First-principles data

DFT-r2SCAN predicts that orthorhombic ordered Sr0.5Ca0.5ZrO3 in Imm2 has an electron band mass of 0.74 m_0.
DFT-PBEsol gives defect chalcopyrite CdIn2Te4 in I-4 an electron band mass of 0.09 m_0. As measured, CdIn2Te4 (I-4) has an electron mass of 0.15 m_e (approximate, thermoelectric power).
WC gives hexagonal AlN (aluminum nitride) in P6_3/mmc an electron band mass of 0.29 m_0.
DFT-PBEsol predicts that monoclinic In2Ga3AlN6 (indium gallium aluminum nitride) in Cm (+0.75% (100) biaxial strain) has an electron band mass of 0.10 m_0.
r2SCAN+D3(BJ)-ATM gives ZrTi3O8 in Cmmm (remark: doubtful) an electron band mass of 1.07 m_0.
DFT-r2SCAN predicts that Mg3ZnSe4 in Cm has an electron band mass of 0.20 m_0.
DFT-r2SCAN predicts that orthorhombic K2S3 (potassium sulfide) in Cmc2_1 has an electron band mass of 0.60 m_0.
DFT-PBE gives rhombohedral ordered Ge0.6Si0.4 in R3m (-0.8% (0001) biaxial strain) an electron band mass of 0.26 m_0.
PW91 predicts that LaYO3 in P3m1 (-1.2% biaxial strain in the (0001) plane) has an electron band mass of 1.10 m_0.
DFT (LDA) predicts that Li2SiO3 in Cmc21 (-3.6% biaxial strain in the (001) plane, other dimensions held) has an electron band mass of 0.58 m_0.
GFN1-xTB (tight binding) gives TiO2(B) ((100) plane strained biaxially by +1.5%, remaining dimensions unchanged) (remark: doubtful) an electron band mass of 2.61 m_0. Experiment gives unstrained TiO2 (anatase, I41/amd) an electron mass of 1 m_e (single crystal).
DFT-PBEsol gives rhombohedral ordered AlP0.5As0.5 in R3m (same cell size and shape as Ga2PAs) an electron band mass of 0.31 m_0.
PBE+D3 gives cubic CdF2 (under an applied pressure of 12 GPa) an electron band mass of 0.38 m_0. In the lab, CdF2 (Fm-3m) at ambient pressure shows an electron mass of 0.4 m_e.
DFT-r2SCAN predicts that monoclinic In3Ga2AlAs6 (indium gallium aluminum arsenide) in Cm (remark: doubtful: the gap is so narrow that the bands may be inverted) has an electron band mass of 0.03 m_0.
DFT-PBEsol gives monoclinic AuSbV2O7 in C2 (-1.5% (001) biaxial strain) (remark: doubtful) an electron band mass of 1.76 m_0.
DFT-r2SCAN gives Cs4BaBr6 in R-3c (+3.6% uniaxial strain along [11-20], other dimensions held) an electron band mass of 0.40 m_0.
mBJ predicts that monoclinic ordered Ga0.6In0.2Al0.2N in Cm has an electron band mass of 0.32 m_0.
DFT (LDA) gives SiCO4 in C2 an electron band mass of 3.73 m_0.
r2SCAN+D3(BJ)-ATM gives LaScAl2O6 in P4/mmm (on the lattice of LaYAl2O6) an electron band mass of 0.86 m_0.
DFT-PBEsol predicts that monoclinic Ge2Bi2Te5 in Cm (remark: doubtful: the gap is so narrow that the bands may be inverted) has an electron band mass of 0.14 m_0.
DFT-PBEsol predicts that RbTlBr4 in P21/c has an electron band mass of 0.44 m_0.
PW91 predicts that rhombohedral ordered GaP0.25As0.75 in R3m (ε = -4.5% along [0001], all other strain components zero) has an electron band mass of 0.12 m_0. When GaP0.25As0.75 (alloy, F-43m) is measured, the electron mass is 0.15 m_e (5.7e+18 carriers per cm³, 300 K, n-type, reflectivity and Faraday rotation).
DFT-PBE gives tetragonal ordered MgS0.5Se0.5 in P4/mmm an electron band mass of 0.31 m_0.
DFT-PBE predicts that monoclinic SnGe2SiS5 in Cm has an electron band mass of 0.65 m_0.